We ran r2SCAN+rVV10//rev-vdW-DF2 on the reaction CpH* → (Cp)* + H* on Mo(321) (remark: the same calculation in rev-vdW-DF2 missed its lab check) and found that its barrier height from the adsorbed reactant to the transition state is 0.33 eV and its apparent activation energy relative to the gas-phase reactant is -2.62 eV.
When the dissociation of adsorbed NO into adsorbed N and O on Co(0001) is calculated with optB88-vdW//rev-vdW-DF2 (remark: the same calculation in rev-vdW-DF2 missed its lab check), the barrier height from the adsorbed reactant to the transition state is 0.95 eV.
When the dissociation of adsorbed AlClF₂ into adsorbed AlF₂ and Cl on the Al/Co-terminated CoAl(110) surface is calculated with rev-vdW-DF2 (remark: this method missed its lab check), the barrier height from the adsorbed reactant to the transition state is 0.08 eV and the apparent activation energy relative to the gas-phase reactant is -1.93 eV.
When surface decomposition of CHCHNH₂* to CHCHNH* + H* on the Si termination of NiSi₂(111) is calculated with rev-vdW-DF2 (remark: this method missed its lab check), the barrier height from the adsorbed reactant to the transition state is 0.75 eV.
We ran RPBE//rev-vdW-DF2 on the reaction Al(CH3)2(Cp)* → Al(CH3)(Cp)* + CH3* on Al/Rh-terminated RhAl(110) and found that its barrier height from the adsorbed reactant to the transition state is 0.18 eV and its apparent activation energy relative to the gas-phase reactant is -0.34 eV.
We ran RPBE//rev-vdW-DF2 on the decomposition of adsorbed SiH₂N(C(CH₃)(NCH₃))(CH₃) to adsorbed N,N'-dimethylacetamidinate and adsorbed SiH₂ over Ru(0001) (Me-amd: N,N'-dimethylacetamidinate) and found that its barrier height from the adsorbed reactant to the transition state is 0.12 eV.
We ran optB88-vdW//rev-vdW-DF2 on the reaction N(CH3)2* → CH3NCH2* + H* on Si-terminated CoSi2(111) (remark: the same calculation in rev-vdW-DF2 missed its lab check) and found that its barrier height from the adsorbed reactant to the transition state is 1.19 eV.
When the SiF* → F* + Si* step on silicon-terminated NbSi₂(101̄2) is calculated with r2SCAN+rVV10//rev-vdW-DF2 (remark: the same calculation in rev-vdW-DF2 missed its lab check; the surface itself rearranges), the barrier height from the adsorbed reactant to the transition state is 1.30 eV.